Simulation summary

W(110), with half a layer of O in threefold hollows (2×1), recoil ejection of W from the surface, kick along the outward normal to the W atom, which has 10 W-W and 2 W-O bonds to the surface and lies 1.14 Å below the highest atom, 1.13 nm² cell at 0 K / r²SCAN molecular dynamics (remark: this method missed its lab check on differences between elements' cohesive energies; the free atom's calculated spin isn't the real one's; it probably has to squeeze past another atom; from the kinematics of one elastic head-on hit from behind, so not a sputtering threshold) / lowest helium-ion bombardment energy capable of producing the threshold recoil 166 eV / lowest neon-ion bombardment energy capable of producing the threshold recoil 38.9 eV / lowest argon-ion bombardment energy capable of producing the threshold recoil 23.6 eV / lowest krypton-ion bombardment energy capable of producing the threshold recoil 16.1 eV / lowest xenon-ion bombardment energy capable of producing the threshold recoil 14.3 eV / knock-on threshold (incident electron energy) 692 keV